Compound & Case & Functional & Remark & Oxygen-17 quadrupolar coupling C_Q [MHz] \\
\hline
amorphous In2O3 & O atom (bonded to 4 In at 2.12 to 2.30 Å), defect-free quenched configuration #3 & HSE06 on r2SCAN geometries & such values missed their lab check; a learned potential made the glass & -1.88 \\